| crystal | symmetry | case | theory | remark | result |
|---|---|---|---|---|---|
| freestanding ZrO2 membrane with (111) faces and 5 cation layers, derived from the cubic Fm-3m polymorph | - | 2 O replaced by NH on each surface per 45 Å² cell | r2SCAN+rVV10 | not checked against measurements; the film left that phase as it relaxed, and what it became depends on the search; sensitive to the arrangement of H | abs. face-to-face vacuum-level offset 0.00 eV |
| an O vacancy with added H near the interface of amorphous HfO2 on amorphous SiO2 | - | 5.5 Å into the amorphous HfO2 from interface 1 | HSE06 | one site in one model; a lower structure may be missing; the passivant doesn't stay bonded at the defect; not checked against measurements | binding energy of H relative to interstitial H at 3.8 Å into the amorphous HfO2, positive for bound, E_F at the a-HfO2 VBM 0.01 eV; H dissociation energy to interstitial H 3.8 Å into a-HfO2, E_F at mid-gap of a-HfO2 0.01 eV |
| hexagonal La2O3 | P-3m1, trigonal | nearest-neighbor O_i–Zr_La pair, charge +2, spin 1/2, about C1 symmetry, nucleus: O with 1 O at 1.33 Å, 1 Zr at 2.33 Å and 3 La at 2.57 to 2.97 Å, part of the defect and with the most spin | DD-PBE0 on HSE06 geometries | the sign means little, as η is near 1 | ¹⁷O quadrupole coupling constant 14.4 MHz |
| gaseous CrO2(NEtMe)2 | - | name: bis(ethylmethylamido)dioxochromium | binary-encounter-Bethe (BEB) theory on Hartree-Fock orbitals with an ωB97M-V threshold | not checked against measurements; its ionization threshold is unsure | electron-impact total ionization cross section (TICS) at 50 eV 22.4 Å²; electron-impact total ionization cross section (TICS) at 70 eV 24.6 Å²; electron-impact total ionization cross section (TICS) at 100 eV 24.7 Å²; electron-impact total ionization cross section (TICS) at 200 eV 20.4 Å²; electron-impact total ionization cross section (TICS) at 500 eV 12.4 Å²; electron-impact total ionization cross section (TICS) at 1000 eV 7.62 Å² |
| monoclinic CoGe | - | - | RPBE + Boltzmann transport | the same calculation in r2SCAN missed its lab check | phonon-limited resistivity at 673 K, xx component, along a 138 μΩ·cm; ρ_yy at 673 K (phonon-limited, along b) 17.8 μΩ·cm; ρ_zz at 673 K (phonon-limited) 106 μΩ·cm; phonon-limited resistivity at 673 K, xz component 5.98 μΩ·cm; direction-averaged phonon-limited resistivity at 673 K 41.2 μΩ·cm |
| MoP | P-6m2 | free-standing 3.02 nm thick (0001) film, 19 atomic layers, both faces Mo-terminated, with 5.5 F atoms/nm² adsorbed in an ordered layer on the top face, 300 K, current along [1-100] | PBEsol + non-self-consistent spin-orbit coupling on rescaled r2SCAN geometries | not checked against measurements | ballistic-limit G/W (chemical potential shift Δμ = -0.2 eV) 23.2 G₀/nm; ballistic-limit G/W (chemical potential shift Δμ = -0.1 eV) 23.1 G₀/nm; ballistic-limit G/W (chemical potential shift Δμ = +0.1 eV) 21.9 G₀/nm; ballistic-limit G/W (chemical potential shift Δμ = +0.2 eV) 21.1 G₀/nm |
| electron-impact dissociative attachment of MoF2Cl4 gas forming MoF2Cl3 and Cl⁻ | - | - | CCSD(T)//ωB97X-D3(BJ) | not checked against measurements; some of this molecule's thresholds have a large triples correction | thermodynamic threshold (T = 0 K) -2.06 eV |
| amorphous oxide of In and Ga in the atomic ratio 1:2 | - | O atom (bonded to 1 In and 2 Ga; 3.74 Å from the defect) at interstitial H (charge -1; as H on metal; nearest metals Ga at 1.7 Å, In at 1.9 Å, In at 2.4 Å, Ga at 2.9 Å and Ga at 3.4 Å) | r2SCAN | not checked against measurements; a learned potential made the glass; usually not the lowest form at this charge; without the cell's charged background, about 0.2 eV higher per unit of positive charge; with the core hole its sign may differ | initial-state contribution to the O 1s binding energy shift from the average over O atoms in the defect-free film -0.26 eV; defect-induced initial-state shift in the O 1s binding energy of the same atom -0.13 eV |
| amorphous Ga-Zn oxide (Ga:Zn = 2:1) | - | Ga atom (bonded to 4 O; 3.28 Å from the defect) at an O vacancy holding one H (charge +1; as H on metal; the missing O was bonded to 2 Ga and 1 Zn; nearest metals Zn at 1.7 Å, Ga at 1.8 Å, Ga at 3.1 Å, Ga at 3.3 Å and Ga at 3.3 Å) | HSE06 on r2SCAN geometries | such values missed their lab check; a learned potential made the glass | ⁷¹Ga quadrupole coupling constant (C_Q) 20.0 MHz |
| InAlP2 (P-4m2) with 6.25% of the P sites occupied by Si (1.4×10²¹ cm⁻³) | - | ordered-alloy model without spin-orbit coupling, periodic arrangement of neutral dopant atoms, undoped bulk r2SCAN cell dimensions | HSE06 on r2SCAN geometries | not checked against measurements; its carriers are neither clearly free nor bound | calculated minimum filled-to-empty band gap E_gap of the doped material across the Brillouin-zone sampling points 0.101 eV |
| baddeleyite-type HfO2 | - | nearest-neighbor V_O–Sr_Hf pair, O site with 3 Hf ligands, mean bond length 2.08 Å, net spin moment 0 μB when the charge is +2 and 1 μB when it is +1, metastable geometry at charge +2 | DD-r2SCAN | may be a broken-symmetry spin state; one charge is never the lowest (negative U); the host also self-traps holes; such values missed their lab check | vertical absorption energy for exciting a valence band electron to the defect at charge +2 2.30 eV |
| C3≡Si• dangling bond near the Al2O3/4H-SiC(0001) interface | - | 0.9 Å into the 4H-SiC from interface 1, the Si face, (0001), of 4H-SiC against Al2O3, total charge -1, reaction: among the atoms of Si-H + H in a bond of the channel, a step that breaks C-H, Si-H, O-Al and Al-O and forms Si-C, Si-H, O-Al, Al-O, Al-H, Al-O, O-Al and Al-H | r2SCAN + harmonic transition-state theory | one path at one site in one model; a more direct path may be much lower; more than one step, with one saddle converged; only H's modes are counted; no tunnelling; not checked against measurements | hydrogen/deuterium rate ratio of the forward reaction at 125 °C 4.3; hydrogen/deuterium rate ratio of the forward reaction at 400 °C 2.4; reverse H/D kinetic isotope effect at 125 °C 1.9; reverse H/D kinetic isotope effect at 400 °C 1.6 |